Simulation summary

We ran r2SCAN on Hf6WBi2 (P-62m) and found that its V_zz at the W nucleus is 27.1 ×10²¹ V/m², its EFG asymmetry (W) is 0.00, its V_zz at the Bi nucleus is -2.60 ×10²¹ V/m², its EFG asymmetry (Bi) is 0.00, its absolute value of eQV_zz/h at the bismuth nucleus is 26.5 MHz and its Bi NQR frequency ν_NQR (highest line) is 4.42 MHz.
When NiY₄Te (Pnma) is calculated with r2SCAN, the yttrium 4d density of states at the Fermi energy per eV per yttrium atom is 0.68, the nickel 3d density of states at the Fermi energy per eV per nickel atom is 0.27, the tellurium 5s density of states at the Fermi energy per eV per tellurium atom is 0.009 and the tellurium 5p density of states at the Fermi energy per eV per tellurium atom is 0.041.
When Mg3HfTi2N6 (C2/m) is calculated with r2SCAN, the hull distance is 21 meV per atom, the cohesive energy (E_coh) is 5.71 eV per atom, the D_calc is 5.81 g cm⁻³ and the spin-orbit-corrected formation energy per atom is -1.582 eV per atom.
We ran r2SCAN+U on Fe₂CuH₂As₂O₁₀ (P1̄) and found that its nearest-neighbour bond length d(H–O) is 0.99 Å, its nearest-neighbour bond length d(As–O) is 1.66 Å, its nearest-neighbour bond length d(Cu–O) is 1.90 Å and its nearest-neighbour bond length d(Fe–O) is 1.91 Å.
We ran r2SCAN on RbCaCuH4 (P21/m) and found that its VB1–VB2 splitting is 0.13 eV.
We ran r2SCAN on Zn₂Au₂AgMg (P3̄m1) and found that its free-carrier plasma frequency is 7.91 eV, its rms band velocity at the Fermi level is 12.8 ×10⁵ m/s, its product of resistivity and mean free path is 10.4 ×10⁻¹⁶ Ω m², its smallest intraband plasma frequency is 7.24 eV, its maximum plasma energy ħω_p is 8.23 eV and its ρ_0λ along the best axis is 9.71 ×10⁻¹⁶ Ω m².
We ran r2SCAN+rVV10 on Fr2PtCl6 (Fm-3m) and found that its 5d orbital population per Pt atom (occupied states) is 8.0, its occupied Pt 5d band center relative to the valence band maximum is -3.10 eV, its 3p orbital population per Cl atom (occupied states) is 5.4 and its occupied Cl 3p band center relative to the valence band maximum is -1.50 eV.
When Ba₃SiO (Pnma) is calculated with r2SCAN+rVV10 shifted to the HSE06 gap, the refractive index along the a axis at 589 nm is 3.10, the index of refraction for b-polarized light (589 nm) is 3.14 and the index of refraction along c at a wavelength of 589 nm is 3.18.
We ran r2SCAN on Ir₂Mg₄B₃ (C2/m) and found that its ΔH_f is -0.40 eV per atom.
We ran r2SCAN on Ag₃Ca₃Sb₂As (P6̄2m) and found that its nearest-neighbour bond length d(Ag–As) is 2.86 Å, its nearest-neighbour bond length d(Ag–Sb) is 2.89 Å and its nearest-neighbour bond length d(Ca–As) is 2.97 Å.
We ran r2SCAN on Cd₂RaRb₂O₄ (C2/m) and found that its electron DOS mass m_de is 0.43 m_0, its N_c at room temperature is 7e+18 per cm³, its gap to the next-higher conduction band is 2.48 eV, its hole mass is 3.7 m_0, its hole DOS effective mass is 6.1 m_0 and its N_v at room temperature is 3.8e+20 per cm³.
When Ni₄Mg₈Ca (I4/mmm) is calculated with r2SCAN, the position of the reflectivity dip is 610 nm and the reflectance R(λ_dip) is 54 %.
We ran r2SCAN+U on IrMnAgCl₆ (P3̄1c) and found that its average Bader volume of Ag is 19.9 Å³, its average Bader volume of Mn is 11.4 Å³, its average Bader volume of Ir is 14.9 Å³ and its average Bader volume of Cl is 26.2 Å³.
We ran r2SCAN on CaRh6Sb3As (P-6m2) and found that its average Bader volume of Ca is 13.2 Å³, its average Bader volume of Rh is 17.4 Å³, its average Bader volume of Sb is 19.9 Å³ and its average Bader volume of As is 13.7 Å³.
When Ag₂Ba₃Si₂ (C2/m) is calculated with r2SCAN, the interband imaginary permittivity ε″ at 0.5 eV is 18, the interband imaginary permittivity ε″ at 0.75 eV is 18, the interband imaginary permittivity ε″ at 1 eV is 19, the interband imaginary permittivity ε″ at 1.25 eV is 13, the interband imaginary permittivity ε″ at 1.5 eV is 14 and the interband imaginary permittivity ε″ at 2 eV is 13.
We ran r2SCAN+rVV10 on AgMg2GeSe4 (I-42m) and found that its DOS-weighted average of E − E_F over occupied Se 4p states is -3.71 eV.
We ran r2SCAN+rVV10 on AlAgFr₂I₆ (Fm3̄m) and found that its hull distance is 68 meV per atom, its D_calc is 5.74 g cm⁻³ and its spin-orbit-corrected formation energy per atom is -1.026 eV per atom.
When YSnO2N (P63cm) is calculated with r2SCAN, the 4d orbital population per Y atom (occupied states) is 1.2, the occupied Y 4d band center relative to the valence band maximum is -2.47 eV, the 5s orbital population per Sn atom (occupied states) is 0.9, the occupied Sn 5s band center relative to the valence band maximum is -7.29 eV, the 5p orbital population per Sn atom (occupied states) is 1.1 and the occupied Sn 5p band center relative to the valence band maximum is -3.25 eV.
We ran r2SCAN on Ir₂Ni₄Co (C2/m) and found that its net magnetic moment μ is 0.91 μB/atom.
We ran r2SCAN+U+rVV10 on MnKRbBr₄ (P2₁/m) and found that its energy separation to the next valence band of the same spin is 0.00 eV.
We ran r2SCAN+rVV10 on HgY₂I₆ (P3̄1m) and found that its 4d orbital population per Y atom (occupied states) is 1.8, its 5d orbital population per Hg atom (occupied states) is 10, its occupied Hg 5d band center relative to the valence band maximum is -4.58 eV, its 5p orbital population per I atom (occupied states) is 5.3 and its occupied I 5p band center relative to the valence band maximum is -2.39 eV.
When Y3Mg3CuGa2 (P-62m) is calculated with r2SCAN, the reflectance (λ = 450 nm) is 56 %, the reflectance (λ = 550 nm) is 63 %, the reflectance (λ = 633 nm) is 58 % and the reflectance (λ = 650 nm) is 59 %.
We ran r2SCAN+rVV10 on CaTlRbCl₆ (P312) and found that its ΔH_f is -1.87 eV per atom.
When C₁₃H₁₅N₃S (Cc) is calculated with r2SCAN+rVV10, the hole effective mass m_h* at 3° to the [101] axis is 15 m_0 and the hole effective mass along the b axis is 22 m_0.